Computed values

At the SevenNet-0 (machine-learned potential) level, orthorhombic Hf₇Sr in No. 25 ((001) plane strained biaxially by +2.25%, remaining dimensions unchanged) (remark: doubtful: it relaxed to a cell whose proportions differ from the given one's by over 8%) shows an elastic strain energy of 14.01 meV atom⁻¹ and an average in-plane stress (σ_xx + σ_yy)/2 (tensile > 0) of 3.877 GPa.
According to PET-MAD-S 1.6 (machine-learned potential), orthorhombic GaIn₂P₃ in No. 44 has an enthalpy of formation of -0.41 eV/atom.
Experiment gives unstrained NaCl (NaCl type, Fm-3m) a band gap of 8.5 eV. At the GW (G0W0@PBE) level, cubic NaCl (sodium chloride) in No. 225 (cell parameters taken from NaBr) shows a computed energy band gap of 7.50 eV.
According to PET-MAD-S 1.6 (machine-learned potential), hexagonal N₇Nb₆Ta in No. 187 has an enthalpy of formation of -1.37 eV/atom.